* m-zirconium dioxide, Pd dopant on a Zr site, charge +1, spin 1/2, about C1 symmetry, nucleus: Zr with 7 O at 2.03 to 2.39 Å, 2.39 Å from the atom with the most spin: hybrid DFT (HSE06) (remark: hardly checked against measurements for such a metal; a lower, rearranged state exists; the isotropic part is numerically unsure by about 3 MHz; the isotropic part lacks core polarization) ⁹¹Zr Fermi contact term A_iso 7.16 MHz